Calculated properties

A neutral Cr antisite on the vanadium site (Cr(V)) in CrVS4 (P-6m2, hexagonal) (24 atoms per supercell) was studied in PBE+D3(BJ), where its electronic density of states near the Fermi level (within about 0.4 eV) equals 0.358 states/eV per atom, its spin polarisation of the electronic states near the Fermi level equals -2.62 % and its highest spin magnetic moment among all atomic sites equals 0.241 μB.